| formula | case | theory | shortest P–Si interatomic distance [Å] | bond-stretching force constant k between P and its nearest Si neighbor [eV/Å²] | shortest P–Ge interatomic distance [Å] | bond-stretching force constant k between P and its nearest Ge neighbor [eV/Å²] | P–Si distance to the 2nd nearest Si atom [Å] | radial P–Si force constant kr (2nd closest neighbouring Si atom) [eV/Å²] |
|---|---|---|---|---|---|---|---|---|
| zinc blende GeSi | P_i, ordered cell, defect charge -1 | DFT-r2SCAN | 2.15 | 12.4 | 2.28 | 9.4 | 2.39 | 2.6 |